Simulation summary

Crystal	Case	Functional	Remark	Result
hydroxylated α-cristobalite SiO2(101) (single silanols, 4.9 OH/nm²)	band of the C-C stretch of CH3 bonded to C (mixed with the rock of CH3 bonded to C; the lower in wavenumber of 2 such; 4 modes per cell) at the reacting site after the step O-H* + Hf(NEt2)4 → O-Hf(NEt2)3* + HNEt2, in-plane cell area of 1.6 nm²	rev-vdW-DF2	the product may have lower forms	mean length of the stretching bonds 1.531 Å
hydroxylated α-Al2O3(0001) slab bearing 15.3 bridging OH per square nanometer of surface	band of the antisymmetric Hf-O stretch of OH bonded to Hf (the lower in wavenumber of 2 such; one mode per cell) at the reacting site before the step O-H* + O-Hf(OH)3* → (O)2Hf(OH)2* + H2O (earlier: HfCl4 binds at O-H and loses Cl as HCl, then H2O replaces the grafted group's Cl with OH, releasing HCl (three times)), in-plane cell area of 1.4 nm²	PBEsol	-	mean length of the stretching bonds 2.027 Å
bare molybdenum (110) substrate	band of the Ti-Cl stretch of Cl bonded to Mo and Ti (one mode per cell) at the reacting site before the step TiCl3* → TiCl2* + Cl* (earlier: TiCl4 dissociates at its bond to Cl), in-plane cell area of 1.1 nm²	rev-vdW-DF2	-	mean length of the stretching bonds 2.326 Å
amorphous InGaZnO4 surface with 6.9 OH groups per nm²	band of the Al-O stretch of O bonded to Al, Ga and In (mixed with the In-O stretch of O bonded to Al, Ga and In; one mode per cell) at the reacting site after the step O-AlMe(OiPr)* + H2O → O-Al(OH)(OiPr)* + CH4 (earlier: AlMe2(OiPr) monomer binds at O-H and loses Me as CH4), in-plane cell area of 1.2 nm²	r2SCAN+rVV10	one small patch, and a learned potential made the glass; the product may have lower forms	mean length of the stretching bonds 1.776 Å; Cartesian force constant between the bond's two atoms (along the bond) 13.1 eV/Å²; share of the named motion in the band 46 %
(0001) surface of β-Si3N4 bearing 6.0 NH2 and 6.0 NH per square nanometer	band of the antisymmetric N-C stretch of CH3 bonded to N (mixed with the rock of CH3 bonded to N; 2 modes per cell) at the reacting site after the step N-H* + HfCp(NMe2)3 → N-Hf(C5H5)(NMe2)2* + HNMe2, in-plane cell area of 1.5 nm²	rev-vdW-DF2	the product may have lower forms	mean length of the stretching bonds 1.456 Å
bare iridium (111) substrate	band of the symmetric C-H stretch of CH3 bonded to Ir (one mode per cell) at the reacting site before the step Me* → CH2* + H* (earlier: Me is adsorbed alone), in-plane cell area of 1.0 nm²	rev-vdW-DF2	-	mean length of the stretching bonds 1.100 Å
clean Si(100)-p(2×2) with buckled dimers	band of the C-H stretch of CH3 bonded to N (the lower in wavenumber of 2 such; one mode per cell) at the reacting site after the step HfCp(NMe2)3 → Hf(C5H5)(NMe2)2* + NMe2*, in-plane cell area of 1.2 nm²	PBEsol	the product may have lower forms	mean length of the stretching bonds 1.115 Å